Q: What does DD-PBE0 on HSE06 geometries give for interstitial Cr in diamond-cubic Ge (at the measured lattice, charge +1, spin 5/2, about Td symmetry, nucleus: Ge with 4 Ge at 2.45 Å, 6.19 Å from the atom with the most spin, mean of 12 alike)?
A: The Voronoi spin population of the atom is 0.004 electrons.

Task: estimate the r2SCAN molecular dynamics result for the recoil ejection of Ga from the surface of GaN(0001) surface with F at three-quarter coverage with respect to the top Ga layer (surface-normal outward recoil, E_r = 15.05 eV, Ga with 3 Ga-N / 2 Ga-F bonds to the surface, 1.78 Å below the topmost atom, lateral cell 1.05 nm², 0 K, one trajectory).
Answer: highest force resisting the escape of Ga from the surface 5.99 eV/Å, outward normal displacement of Ga at peak force 0.89 angstrom, ejection angle from the surface normal as the Ga clears the surface 12 °, kinetic energy of Ga parallel to the surface at the moment of escape 0.16 eV, total kinetic energy of the slab atoms at the moment the Ga comes clear 1.98 eV and max atomic displacement (slab atoms, at the time of Ga escape) 0.88 angstrom

Q: What does HSE06 give for a defect pair of a La dopant on a Hf site and an Al dopant on a Hf site in HfZrO4 (hafnium zirconium oxide) (space group #7) (polar orthorhombic phase, Hf and Zr in alternate (001) planes, charge -1, spin 1/2, about C1 symmetry, nucleus: Al with 6 O at 1.88 to 2.02 Å, part of the defect, 1.88 Å from the atom with the most spin) (remark: this charge is never the stable one; the isotropic part lacks core polarization)?
A: The isotropic component of the aluminum-27 hyperfine interaction is -30.6 MHz and the axial part b of the aluminum-27 hyperfine interaction (A∥ = A_iso + 2b) is 0.87 MHz.

Q: What does harmonic transition-state theory on RPBE//rev-vdW-DF2 give for the reaction Mo((CH3)3CN)2Cl2* + H* → Mo((CH3)3CN)2Cl* + HCl* on Mo(110) precovered with 11.4 H per nm² (lateral cell area: 1.75 nm²) (remark: only an estimate, as no saddle converged; may be too fast, as any rise to the separated fragments isn't counted)?
A: The log10 of the forward rate coefficient in s⁻¹ per surface site at 200 °C, for unit coverages of the reactants is -12.6, the log10 of the forward rate coefficient in s⁻¹ per surface site at 300 °C, for unit coverages of the reactants is -7.8 and the log10 of the forward rate coefficient in s⁻¹ per surface site at 400 °C, for unit coverages of the reactants is -4.4.

Q: What does RPBE on r2SCAN geometries give for a recoiling N atom in BN (space group F-43m) (bonded to 4 B, 184-atom cell at 0 K, kicked along [0.75 0.4 1], 54° from pointing at a bonded neighbour, on a line that passes 0.9 Å from the N atom 2.4 Å ahead, one trajectory after a recoil of 32.6 eV) (remark: not checked against measurements)?
A: The excess energy of the relaxed damaged cell over the undamaged cell is 14.39 eV.

Task: estimate the r2SCAN+rVV10 on r2SCAN geometries result for cleavage along the (001) plane of PtSi (platinum silicide) (space group #62) (MnP structure type (b < a < c), cut across a 0.98 Å interplanar gap, symmetric Si termination, reconstruction in a 5.61 Å × 7.22 Å cell) (remark: not checked against measurements; in r2SCAN the structure is unstable, or nearly so, even before it's strained).
Answer: relaxed W_sep (two-surface total, lowest-energy r2SCAN geometry found) 3.38 J/m²

Q: What does HSE06 give for a defect pair of a vacant Mg site and a Na dopant on a Mg site in MgO (magnesium oxide) (space group #225) (charge +1, spin 2, about C2v symmetry, nucleus: Mg with 6 O at 2.00 to 2.23 Å, 4.7 Å from the atom with the most spin, mean of 2 alike)?
A: The ²⁵Mg quadrupolar coupling constant C_Q is 5.20 MHz, the asymmetry parameter η is 0.20, the Voronoi spin population of the atom is 0.006 electrons, the PAW-sphere s spin population of the atom is -0.002 electrons, the l = 1 component of the spin population in the atom's PAW sphere is 0.001 electrons and the integrated d spin density inside the atomic PAW sphere is 0.002 electrons.

Q: What does HSE06 on r2SCAN geometries give for an O atom (bonded to 1 In and 2 Ga; to 1 In, 2 Ga and 1 Zn without the defect; 3.34 Å from the defect) at interstitial H (charge -1; as a hydroxyl; nearest metals In at 2.6 Å, In at 2.7 Å, In at 2.7 Å, In at 2.8 Å and In at 2.9 Å) in amorphous In-Ga-Zn oxide (In:Ga:Zn = 2:3:1) (remark: such values missed their lab check; a learned potential made the glass; it may ionize in a larger cell; metals trap two of the electrons, and in HSE06 such forms are almost never as stable as charge +1; includes a lasting rearrangement of the glass)?
A: The ¹⁷O QCC (C_Q) is 5.16 MHz.

Task: estimate the HSE06 result for a defect pair of an Y dopant on an Al site and a Ge dopant on an Al site in wurtzite AlN (space group #186) (charge 0, spin 1/2, about C1 symmetry, nucleus: Ge with 4 N at 1.91 to 1.96 Å, part of the defect and with the most spin) (remark: this charge is never the stable one).
Answer: Voronoi spin population of the atom 0.276 electrons, PAW-sphere s spin population of the atom 0.070 electrons, l = 1 component of the spin population in the atom's PAW sphere 0.060 electrons and integrated d spin density inside the atomic PAW sphere 0.024 electrons

Q: What does rev-vdW-DF2 give for atomic Cl adsorbed on Si-terminated CoSi2(111) precovered with 2.7 Me-amd per nm² (1.49 nm² cell, Me-amd: N,N'-dimethylacetamidinate) (remark: this method missed its lab check on clean surfaces; the layer rearranges into a lower form than its reference; the layer has a lower arrangement that the search missed)?
A: The ΔE_ads (negative for stable adsorption) is -3.74 eV.

Task: estimate the r2SCAN result for cubic BN (F-43m) doped with Sn on 6.25% of the B sites (5.3×10²¹ cm⁻³) (regularly spaced neutral dopants, constrained to the pristine r2SCAN cell, no SO coupling) (remark: the same calculation in HSE06 missed its lab check).
Answer: calculated dopant-induced band-gap change ΔE_g between host-derived band edges -0.343 eV

Task: estimate the r2SCAN molecular dynamics result for one impact of a neutral 35 eV Ar atom on amorphous SiO2 with Si-CH3 at a density of 4.1 nm⁻² (incident along the normal, aimed at a point 0.1 Å from the middle of the widest gap between the top atoms, on a line that passes 1.83 Å from O 1.7 Å below the top and 1.53 Å from O 2.5 Å below the top, slab at 0 K, depth below the host's uppermost atom (above it counts as negative)) (remark: one trajectory, not a mean; a learned potential made the glass).
Answer: depth of the projectile at t = 1 fs -1.79 angstrom, depth of the projectile at t = 6 fs -1.15 angstrom, depth of the projectile at t = 11 fs -0.50 angstrom, depth of the projectile at t = 16 fs 0.15 angstrom, depth of the projectile at t = 21.1 fs 0.79 angstrom and depth of the projectile at t = 26.3 fs 1.41 angstrom